cubic NiAl [Pm-3m, no. 221], Al-rich by 0.2 at.% by r²SCAN + transition-state theory with r²SCAN vibrations (remark: this method missed its lab check on diffusion in compounds; a lower path may exist) → local Arrhenius slope at 300 °C, as an activation energy, of the net-transport (not tracer) diffusivity of Ni 2.83 eV, lg D of Ni at 100 °C, mass-transport diffusivity rather than tracer diffusivity, D in cm² s⁻¹ -40.3, lg D of Ni at 300 °C, mass-transport diffusivity rather than tracer diffusivity, D in cm² s⁻¹ -27.0, lg D of Ni at 400 °C, mass-transport diffusivity rather than tracer diffusivity, D in cm² s⁻¹ -23.3, Arrhenius prefactor of the net-transport (non-tracer) diffusivity of Ni 0.009 cm²/s, activation volume for net-transport (non-tracer) diffusion of Ni 0.48 atomic volumes